Simulation summary

Ca1 Cu5 in #191; RPBE (remark: not checked against measurements); spin-summed Fermi surface area 29.9 Å⁻²; average Fermi velocity 8.20 ×10⁵ m/s; density of states at the Fermi level 0.385 states/(eV atom)
the reaction Ir(acac)* + O* → Ir* + CH3C(O)2CHC(CH3)O* on Ir(211), acac: acetylacetonate; r2SCAN+rVV10//rev-vdW-DF2 (remark: this method puts whole depositions too far uphill); ΔE of reaction with adsorbates at infinite separation 1.13 eV
hcp Ru(0001) / C11b WSi2(110) junction, layers bottom-up, 3:1 surface cells, max. strain 2%, close-packed directions parallel; PBEsol with spin–orbit coupling + Landauer transport (remark: the same calculation in r2SCAN missed its lab check on sharp joins of pure metals; an idealized interface; sensitive to the cell, as the crystal has few channels); Sharvin-corrected specific resistance 14.3 fΩ m²; mean probability of electron backscattering into the lower Ru for incidence from that side 96.8 %; R̄ (incident from the upper WSi2) 60.3 %; Landauer conductance divided by cross-sectional area 0.05510 ×10¹⁵ S/m²
one N atom replacing one O atom in amorphous In-Zn oxide (In:Zn atomic ratio 1:1), Fermi level at the conduction-band minimum, relative to ½N2 and ½O2; HSE06 hybrid DFT (remark: a learned potential made the glass; not checked against measurements, and a related check on crystals missed); formation energy spread (1σ) over sites at charge +1 0.42 eV; formation energy spread (1σ) over sites at charge -1 0.17 eV